Computed values

formula	case	theory	remark	result
wurtzite-type AlN with magnesium substituted on 33.3% and vanadium on 16.7% of the cation sites	stress-free, one quasi-random Al24Mg16V8N48 cell, single domain	LDA	the same calculation in r2SCAN+rVV10 missed its lab check; the gap is narrow, which makes responses unsure	piezoelectric strain constant d31 -10.5 pm/V; piezoelectric strain constant d15 -2.3 pm/V
Pca2₁ ZrO2 with 12.5% La on cation sites and compensating vacancies on 3.12% of O sites, dopants filling adjacent cation planes perpendicular to the b axis in turn	stress-free, Zr28La4O62 cell, single domain, axis 1 the long one and 3 along the polarization as counted from fluorite	GGA-PBEsol	not checked against measurements; linear only in small strains	piezoelectric strain constant d31 1.5 pm/V; piezoelectric strain constant d32 -4.1 pm/V; piezoelectric strain constant d15 -6.0 pm/V; piezoelectric strain constant d24 7.8 pm/V
polar orthorhombic (Pca21) ZrO2 with Y on 9.38% of the cation sites and V on 9.38% of the cation sites	stress-free, one quasi-random Zr26Y3V3O64 cell, single domain, axis 1 the long one and 3 along the polarization as counted from fluorite	r2SCAN+rVV10	not checked against measurements; the polar phase is strongly distorted; uncertain, as one strain is very soft	piezoelectric strain constant d31 -99.4 pm/V; piezoelectric strain constant d32 -94.6 pm/V; piezoelectric strain constant d15 -673.4 pm/V; piezoelectric strain constant d24 -77.4 pm/V
Hf0.5Zr0.5O2 with tungsten on 12.5% of its cation sites and charge-compensating vacancies on 6.25% of its cation sites, in the polar orthorhombic Pca2_1 phase	stress-free, one quasi-random Zr14Hf12W4O64 cell, single domain, axis 1 the long one and 3 along the polarization as counted from fluorite	LDA	not checked against measurements; uncertain, as one strain is very soft	piezoelectric strain constant d31 -85.5 pm/V; piezoelectric strain constant d32 36.9 pm/V; piezoelectric strain constant d15 -76.6 pm/V; piezoelectric strain constant d24 -7.7 pm/V
Pca2₁ Hf0.5Zr0.5O2 with Al on 12.5% and Nb on 12.5% of the cation sites	stress-free, one quasi-random Hf12Zr12Al4Nb4O64 cell, single domain, axis 1 the long one and 3 along the polarization as counted from fluorite	r2SCAN+rVV10	not checked against measurements; uncertain, as one strain is very soft	piezoelectric strain constant d31 -14.8 pm/V; piezoelectric strain constant d32 -1.3 pm/V; piezoelectric strain constant d15 -12.4 pm/V; piezoelectric strain constant d24 5.5 pm/V
Pca2_1 ZrO2:(Y,Ge) with 12.5% Y and 6.25% Ge on the cation sublattice and 3.12% charge-compensating V_O on the O sublattice	stress-free, one quasi-random Zr26Y4Ge2O62 cell, single domain, axis 1 the long one and 3 along the polarization as counted from fluorite	r²SCAN	not checked against measurements; the polar phase is strongly distorted	piezoelectric strain constant d31 2.9 pm/V; piezoelectric strain constant d32 -2.6 pm/V; piezoelectric strain constant d15 2.2 pm/V; piezoelectric strain constant d24 16.5 pm/V
wurtzite Al0.75Sc0.25N doped with Ti (12.5% of cation sites), charge-compensated by cation vacancies (4.17% of cation sites)	stress-free, one quasi-random Al28Sc12Ti6N48 cell, single domain	LDA	the same calculation in r2SCAN+rVV10 missed its lab check; uncertain, as one strain is very soft	piezoelectric strain constant d31 -124.9 pm/V; piezoelectric strain constant d15 -1.0 pm/V
wurtzite GaN with Li on 12.5% of the cation sites and Nb on 12.5% of the cation sites	stress-free, one quasi-random Ga36Li6Nb6N48 cell, single domain	r2SCAN+rVV10	this method missed its lab check; the gap is narrow, which makes responses unsure	piezoelectric strain constant d31 -1.7 pm/V; piezoelectric strain constant d15 -2.5 pm/V
polar Pca2₁ phase of Hf0.5Zr0.5O2 doped with N on 6.25% of anion sites and compensated by vacancies on 3.12% of O sites	stress-free, one quasi-random Hf16Zr16O58N4 cell, single domain, axis 1 the long one and 3 along the polarization as counted from fluorite	r2SCAN+rVV10	not checked against measurements	piezoelectric strain constant d31 1.7 pm/V; piezoelectric strain constant d32 -3.3 pm/V; piezoelectric strain constant d15 -0.3 pm/V; piezoelectric strain constant d24 13.3 pm/V
Pca2_1 ZrO2:(Al,Ga) with 3.12% Al and 3.12% Ga on the cation sublattice and 1.56% charge-compensating V_O on the O sublattice	stress-free, one quasi-random Zr30AlGaO63 cell, single domain, axis 1 the long one and 3 along the polarization as counted from fluorite	HSE	not checked against measurements	piezoelectric strain constant d31 -4.0 pm/V; piezoelectric strain constant d32 -3.3 pm/V; piezoelectric strain constant d15 -4.8 pm/V; piezoelectric strain constant d24 14.1 pm/V
polar o-phase of ZrO2 (Pca2_1) with Ge substituting 6.25% of the cations and 3.12% of the O sites left vacant without charge compensation	stress-free, one quasi-random Zr30Ge2O62 cell, single domain, axis 1 the long one and 3 along the polarization as counted from fluorite	HSE	not checked against measurements	piezoelectric strain constant d31 -5.0 pm/V; piezoelectric strain constant d32 -3.0 pm/V; piezoelectric strain constant d15 -5.6 pm/V; piezoelectric strain constant d24 7.0 pm/V
polar orthorhombic (Pca21) ZrO2 with Al on 18.8% of the cation sites and compensating vacancies on 4.69% of the O sites	stress-free, one quasi-random Zr26Al6O61 cell, single domain, axis 1 the long one and 3 along the polarization as counted from fluorite	GGA-PBEsol	not checked against measurements; the polar phase is strongly distorted	piezoelectric strain constant d31 3.5 pm/V; piezoelectric strain constant d32 -4.8 pm/V; piezoelectric strain constant d15 2.9 pm/V; piezoelectric strain constant d24 20.4 pm/V
Pca2₁ ZrO2 with La on 12.5% and Ta on 12.5% of the cation sites	stress-free, one quasi-random Zr24La4Ta4O64 cell, single domain, axis 1 the long one and 3 along the polarization as counted from fluorite	LDA	not checked against measurements; uncertain, as one strain is very soft	piezoelectric strain constant d31 -4.3 pm/V; piezoelectric strain constant d32 -2.2 pm/V; piezoelectric strain constant d15 -1.9 pm/V; piezoelectric strain constant d24 17.3 pm/V